{"compound": "Bi2GaNaRb2", "space_group": "No. 72", "method": "r²SCAN+rVV10", "energy above hull [meV/atom]": 0.0, "cohesive energy [eV/atom]": 2.29, "density [g/cm³]": 5.24, "formation energy with spin-orbit coupling [eV/atom]": -0.464}
{"compound": "Zr6CrI12", "space_group": "No. 148", "method": "r²SCAN+rVV10", "elastic constant (C15) [GPa]": -0.2}
{"compound": "CaRhP", "space_group": "I41md", "method": "r2SCAN", "mean Bader charge (Ca) [e]": 1.43, "mean Bader charge (Rh) [e]": -0.69, "mean Bader charge (P) [e]": -0.74}
{"compound": "Mn3NaCs4Br12", "space_group": "No. 229", "method": "r²SCAN+U+rVV10", "magnetisation [T]": 0.26, "spin polarisation at Fermi level [%]": 100}
{"compound": "GaRhNiLa", "space_group": "No. 160", "method": "r2SCAN", "energy of formation [eV per atom]": -0.66}
{"compound": "InHf2ScN", "space_group": "No. 123", "method": "r2SCAN", "wavelength (dip in reflectance) [nm]": 720, "reflectance (dip in reflectance) [%]": 41}
{"compound": "CuPdCeGe2", "space_group": "No. 119", "method": "r2SCAN", "net moment [μB per atom]": 0.00}
{"compound": "Ag3Mg8Ba3", "space_group": "No. 71", "method": "r2SCAN", "unscreened plasma energy of free electrons [eV]": 3.36, "least unscreened plasma energy over polarisations [eV]": 3.05, "lowest plasmon [eV]": 8.94, "plasmonic quality −ε1/ε2 at 633 nm": 1.3, "sunlight absorbed by an opaque piece [%]": 28, "daylight through a 10 nm film [%]": 41}
{"compound": "PtRh9Co2", "space_group": "No. 123", "method": "r2SCAN", "sizes of spin moments (with spin-orbit coupling, Co) [μB]": 2.27}
{"compound": "tau7-Al3Fe2Si3", "method": "r2SCAN", "unscreened plasma energy of free electrons [eV]": 1.96, "least unscreened plasma energy over polarisations [eV]": 1.12, "sunlight absorbed by an opaque piece [%]": 53, "daylight through a 10 nm film [%]": 21, "mean interband ε2 from 800 to 2500 nm": 15}
{"compound": "GaMg14Y", "space_group": "No. 187", "method": "r2SCAN", "mean Bader charge (Ga) [e]": -2.39}
{"compound": "Sn2ZnCa3", "space_group": "No. 62", "method": "HSE06", "calculated band gap [eV]": 0.00}
{"compound": "half-Heusler BiPtHo", "method": "r2SCAN", "remark": "metallic, and in good metals electrons carry most of the heat", "bulk over shear modulus": 2.13, "longitudinal sound speed [km/s]": 3.59, "transverse sound speed [km/s]": 1.93, "mean sound speed [km/s]": 2.15, "Debye temperature [K]": 220, "minimum lattice thermal conductivity [W/(m K)]": 0.49}
{"compound": "ZnCu3Zr2", "space_group": "No. 194", "method": "r2SCAN", "states at the Fermi level per eV per atom of its element (Zr 4d)": 1.54, "states at the Fermi level per eV per atom of its element (Cu 3d)": 0.17, "states at the Fermi level per eV per atom of its element (Zn 3d)": 0.020}
{"compound": "ThGeN", "space_group": "No. 11", "method": "r2SCAN", "calculated band gap with spin-orbit coupling [eV]": 0.00}
{"compound": "Cd3Tl2Sb3", "space_group": "C2/m", "method": "r²SCAN shifted to the HSE06 gap + spin-orbit coupling", "calculated onset above band gap [eV]": 0.25, "onset of direct absorption at 10 per μm [eV]": 0.88, "direct absorption at 589 nm [per μm]": 65, "efficiency of an ideal solar cell 0.5 μm thick by direct absorption [%]": 1.9}
{"compound": "PtLiRb3O4", "space_group": "No. 15", "method": "r2SCAN", "mean Bader basin volume (Rb) [Å³]": 24.6, "mean Bader basin volume (Li) [Å³]": 2.9, "mean Bader basin volume (Pt) [Å³]": 19.6, "mean Bader basin volume (O) [Å³]": 16.3}
{"compound": "Tl3AgBa2", "space_group": "No. 8", "method": "r2SCAN", "electrons per atom (filled shells, Tl 6p)": 2.4, "band centre from the Fermi level (filled shells, Tl 6p) [eV]": -1.85}
{"compound": "V2EuCa2O8", "space_group": "No. 166", "method": "r2SCAN", "electron density of states mass [m_e]": 2.5, "effective density of conduction states at 300 K [per cm³]": 9.9e+19, "distance to the next conduction band of its spin [eV]": 0.30, "distance to the conduction bottom of the other spin [eV]": 0.20, "hole density of states mass [m_e]": 33, "effective density of valence states at 300 K [per cm³]": 4.7e+21}
{"compound": "Ir2V2Y", "space_group": "No. 139", "method": "r2SCAN", "mean interband ε2 from 800 to 2500 nm": 33}
{"compound": "MnCu4Cl6F", "space_group": "No. 216", "method": "HSE06", "calculated band gap [eV]": 0.00}
{"compound": "Rb6OI2Cl2", "space_group": "C2/m", "method": "r²SCAN+rVV10", "electrons per atom (filled shells, Rb 4p)": 6.0, "band centre from the valence band top (filled shells, Rb 4p) [eV]": -11.18, "electrons per atom (filled shells, O 2p)": 5.4, "band centre from the valence band top (filled shells, O 2p) [eV]": -0.05, "electrons per atom (filled shells, I 5p)": 5.7, "band centre from the valence band top (filled shells, I 5p) [eV]": -2.45}
{"compound": "Ca2B2O5", "space_group": "No. 14", "method": "r2SCAN", "electrons per atom (filled shells, B 2p)": 1.1, "band centre from the valence band top (filled shells, B 2p) [eV]": -4.18, "electrons per atom (filled shells, O 2p)": 5.1, "band centre from the valence band top (filled shells, O 2p) [eV]": -2.42}
{"compound": "Bi2AcCs3Se6", "space_group": "No. 12", "method": "HSE06", "calculated band gap [eV]": 2.66}